With rSCAN, we obtain for ordered Sn₀.₆Ge₀.₃Si₀.₁ (R3m, #160) ((0001) in-plane biaxial strain of +1.6%, no out-of-plane cell relaxation) a density of states within about 0.2 eV of the Fermi level of 0.120 states/eV per atom.

With PBE, we obtain for ordered SrHf₀.₅Ti₀.₅O₃ (P4/mmm, #123) (at 5 gigapascals) a mean electron mass of 0.66 electron masses.

Calculations on rhombohedral graphite (C) (ε_biax = -1% in the (0001) plane) with GFN1-xTB (tight binding) yield an energy relative to the unstrained cell of 8.265 meV/atom and a mean in-plane stress, positive in tension of -15.83 GPa.

Calculations on CsCl-type GaRu with LDA yield a calculated band gap of 0.0 eV.

With LDA, we obtain for CoRu (Cmmm, #65) a density of states within about 0.2 eV of the Fermi level of 1.796 states/eV per atom, a mean Fermi velocity of 3.004 10⁵ m/s, a spin polarisation near the Fermi level of -25.18 % and a largest spin moment on one atom of 1.570 μB.

Calculations on NbHf₂CN₂ (Imm2, #44) with PET-OMat-S (machine-learned potential) yield a volume of 12 Å³ per atom.

With PBEsol, we obtain for Lu2Si2O7 (C2/m) a hole mass (harmonic mean over directions) of 2.598 m_e.

Calculations on ordered Cd₀.₅Zn₀.₅Te (P3m1, #156) with PBEsol yield an elastic Debye temperature of 184.6 K.

With MACE-MPA-0 (machine-learned potential), we obtain for ordered CuGa₀.₅Al₀.₅O₂ (P-6m2, #187) a volume of 11 Å³ per atom.

Calculations on Ti₄C₃ (R-3m, #166) with PET-MAD-S 1.6 (machine-learned potential) yield a volume of 13 Å³ per atom.

With r2SCAN, we obtain for Si-I a calculated smallest direct gap of 2.756 eV. As measured, it has a smallest direct gap of 3.4 eV (diamond, approximate).

With r2SCAN, we obtain for ZrMnLi₂F₈ (I-4, #82) a net moment of 0.4 μB per atom.